Formula; Symmetry; Case; Theory; Result
Y3Sc5O4; C2; -; TM; N(E) within ~0.4 eV of EF 0.699 states/eV per atom
K2Li2PtO4; C2/m; -; r2SCAN+D3(BJ)-ATM; ε(0) 9.0
Mn4Rh4BiSb3; P-43m; -; PBEsol+SOC; magnetic moment per atom 1.09 μB/atom
TiPt2Se5Te; Cm; under 3 GPa pressure; BEEF-vdW; calculated bandgap 0.00 eV
RuRh4Al5; P4/mmm; -; LDA; N(E) within ~0.2 eV of EF 0.230 states/eV per atom
Y3InN; Pm-3m; ε_biax = +2.25% in the (001) plane; r2SCAN; average volume per atom 23.0 Å3/atom
YSc2In2N5; R-3m; -; HSE06; calculated bandgap 2.44 eV
MgMoIr2; P4/mmm; -; PET-OMAD-S (machine-learned potential); K0 205 GPa